DFT results

HSE06-D3(BJ)//r2SCAN+rVV10 gives the etch step (*Si)3Si(NH2) + HF(g) → (*Si)2SiF(NH2) + *SiH (HF breaking the Si-Si back bond) on Si(111) with a monolayer of H (one on each outermost Si atom) (1.15 nm² supercell) (remark: r2SCAN+rVV10 missed its lab check on barriers) an activation barrier relative to the adsorbed reactants of 2.18 eV, an E_TS (relative to separated reactants) of 1.66 eV and a backward barrier of 1.87 eV.